Formula, Space group, System, Functional, Remark, Result
Cs2Mo3As3, "P-6m2, hexagonal", "Ge(As) (site 2 of 2), 1 in every 12 substituted", DFT-r2SCAN, -, density of states within about 0.4 eV of the Fermi level 0.516 states/eV per atom
InCdGaF6, "P312, trigonal", "F(i)[0], 27-atom supercell", DFT-r2SCAN, doubtful, largest spin moment on one atom 0.220 μB
NbCuSe2, "P6_3mc, hexagonal", "H(i)[0], 32 atoms per supercell, pure elements as reference", rVV10, doubtful: it includes the strain energy of another functional's geometry, defect formation energy 0.7 eV
TiRu2Pt2Al3, "P4mm, tetragonal", "(110) surface, 8.7 Å slab", DFT-r2SCAN, -, work function 4.7 eV
Al4P2AsSb, P3m1, "neutral Al vacancy (next to 1 As and 3 Sb), 72-atom cell", DFT-HSE06, doubtful, net spin moment of the cell 1 μB
NbVInC, P-3m1, "Mo substituting for Nb, 1 in 8", DFT-r2SCAN, -, lattice constant a 3.115 Å; lattice constant c 13.84 Å; mean distance from the doped site to its 3 nearest neighbours 2.143 Å; change in volume per atom -0.521 %
SrMg2InGe, I4mm, "(100) surface, 9.1 Å film", HSEsol, -, calculated band gap 0.0 eV
LaSe2, "P2_1/c, monoclinic", -, DFT-PBEsol, -, calculated gap between filled and empty levels 0.000 eV
Hf2TiN3, P21/m, "Zr substituting for Hf (site 1 of 2), 25% Zr", optB86b-vdW, -, density of states within about 0.4 eV of the Fermi level 0.365 states/eV per atom
MoSi2, "Pnma, orthorhombic", "As(Si) (10-fold site), 1 in every 16 substituted", DFT-r2SCAN, -, lattice constant a 6.094 Å; lattice constant b 3.341 Å; lattice constant c 8.373 Å; mean distance from the doped site to its 10 nearest neighbours 2.707 Å; change in volume per atom 0.916 %
CsAg3Br6, "P1, triclinic", -, DFT-PBEsol, -, calculated widest gap near the Fermi level 1.740 eV; calculated gap between filled and empty levels 0.000 eV
Sn3Ge7Si6, "R3m, rhombohedral", "Si(Ge)[0] (site 4 of 7), 48 atoms per supercell, pure elements as reference", DFT-HSE06, doubtful: it includes the strain energy of another functional's geometry, defect formation energy 0.1 eV